Simulation summary

Cu6Zn5Ga (space group Cmmm) was studied in DFT-r2SCAN, where its Im ε$_{inter}$ at ħω = 0.5 eV equals 30, its Im ε$_{inter}$ at ħω = 0.75 eV equals 7.1, its Im ε$_{inter}$ at ħω = 1 eV equals 2.9, its Im ε$_{inter}$ at ħω = 1.25 eV equals 1.6, its Im ε$_{inter}$ at ħω = 1.5 eV equals 1.1 and its Im ε$_{inter}$ at ħω = 2 eV equals 3.9.

MgRhIr$_{2}$ (space group Imma, No. 74) was studied in DFT-r2SCAN, where its Im ε$_{inter}$ at ħω = 3 eV equals 11 and its Im ε$_{inter}$ at ħω = 5 eV equals 6.3.

Within DFT-r2SCAN, CeCr2Al20 (space group Fd-3m) is found to have an Im ε$_{inter}$ at ħω = 0.5 eV of 175, an Im ε$_{inter}$ at ħω = 0.75 eV of 111, an Im ε$_{inter}$ at ħω = 1 eV of 81, an Im ε$_{inter}$ at ħω = 1.25 eV of 57, an Im ε$_{inter}$ at ħω = 1.5 eV of 44 and an Im ε$_{inter}$ at ħω = 2 eV of 30.

SrMg2Ga (space group Cmcm) was studied in DFT-r2SCAN, where its Im ε$_{inter}$ at ħω = 0.5 eV equals 28, its Im ε$_{inter}$ at ħω = 0.75 eV equals 17, its Im ε$_{inter}$ at ħω = 1 eV equals 16, its Im ε$_{inter}$ at ħω = 1.25 eV equals 28, its Im ε$_{inter}$ at ħω = 1.5 eV equals 32 and its Im ε$_{inter}$ at ħω = 2 eV equals 31.

Y$_{3}$Pt$_{2}$ (space group P4/mbm, No. 127) was studied in DFT-r2SCAN, where its Im ε$_{inter}$ at ħω = 0.5 eV equals 78, its Im ε$_{inter}$ at ħω = 0.75 eV equals 68, its Im ε$_{inter}$ at ħω = 1 eV equals 47, its Im ε$_{inter}$ at ħω = 1.25 eV equals 27, its Im ε$_{inter}$ at ħω = 1.5 eV equals 27 and its Im ε$_{inter}$ at ħω = 2 eV equals 15.

Within DFT-r2SCAN, Ca$_{2}$RhIrGe$_{4}$ (space group Amm2, No. 38) is found to have an Im ε$_{inter}$ at ħω = 3 eV of 10 and an Im ε$_{inter}$ at ħω = 5 eV of 8.1.

Within DFT-r2SCAN, CaZrZn$_{17}$ (space group R3m, No. 160) is found to have an Im ε$_{inter}$ at ħω = 3 eV of 25 and an Im ε$_{inter}$ at ħω = 5 eV of 5.1.

Within DFT-r2SCAN, Ca$_{2}$Rh$_{5}$B$_{2}$Bi (space group P4/mbm, No. 127) is found to have an Im ε$_{inter}$ at ħω = 0.5 eV of 49, an Im ε$_{inter}$ at ħω = 0.75 eV of 48, an Im ε$_{inter}$ at ħω = 1 eV of 29, an Im ε$_{inter}$ at ħω = 1.25 eV of 20, an Im ε$_{inter}$ at ħω = 1.5 eV of 20 and an Im ε$_{inter}$ at ħω = 2 eV of 19.